Computed values

compound  symmetry  case  method  remark  substitution energy E_sub [eV]
TaWMo2C4  P3m1  nitrogen incorporated on the carbon sublattice (next to 3 Ta and 3 W), 1 out of 16  r2SCAN meta-GGA  -  -1.8
ordered Cd0.4Zn0.6Te  R3m  arsenic incorporated on the tellurium sublattice (site 4 of 5), 1 out of 20  HSE06 hybrid DFT  doubtful: it includes the strain energy of another functional's geometry  1.8
CaMg5Pt6  Cmmm  Cd substituting for Mg (site 2 of 3), 1 in 15  HSE06 hybrid DFT  doubtful: it includes the strain energy of another functional's geometry  0.7
GaAl4AsSb4  R3m  Te substituting for Sb (site 3 of 4), 1 in 28  PET-OMAD-S (machine-learned potential)  -  -0.5
Cd4ZnSTe4  Cm  bismuth incorporated on the tellurium sublattice (site 2 of 4), 1 out of 12  vdW-DF3-opt2  doubtful: it includes the strain energy of another functional's geometry  1.7
nickel tantalate  P42/mnm  calcium incorporated on the tantalum sublattice, 1 out of 8  r²SCAN+rVV10  doubtful: it includes the strain energy of another functional's geometry  5.9
geikielite (magnesium titanium trioxide)  R-3  sodium incorporated on the titanium sublattice, 1 out of 8  AM05  doubtful: it includes the strain energy of another functional's geometry  11.2
akimotoite (magnesium metasilicate)  -  germanium incorporated on the magnesium sublattice, 1 out of 8  r2SCAN meta-GGA  -  6.2
tungsten mononitride  Pm-3m  carbon incorporated on the nitrogen sublattice, 1 out of 12  r2SCAN meta-GGA  -  2.2
Ba4PtPd2  I-42d  gold incorporated on the platinum sublattice, 1 out of 4  r2SCAN meta-GGA  doubtful: two programs disagree under PBEsol  0.2
BaCaTe4  P4/nbm  Sc substituting for Ca, 1 in 8  r2SCAN meta-GGA  -  1.3
Ga5AlP6  Pmm2  selenium incorporated on the phosphorus sublattice (site 1 of 4), 1 out of 12  DFT-LDA  doubtful: it includes the strain energy of another functional's geometry  0.7
lithium manganese(II) phosphate  Cmcm  iron incorporated on the manganese sublattice, 1 out of 4  r2SCAN meta-GGA  not the ground state; doubtful: it includes the strain energy of another functional's geometry  1.4
wolfram  -  substitutional cerium, 1 out of 32  BEEF-vdW  -  2.8
ilmenite-type CoMnO3  -  iron incorporated on the manganese sublattice, 1 out of 8  GGA-PBEsol  -  1.4
BaCo2N2  I4/mcm  oxygen incorporated on the nitrogen sublattice, 1 out of 12  optB86b-vdW  doubtful: it includes the strain energy of another functional's geometry  -1.4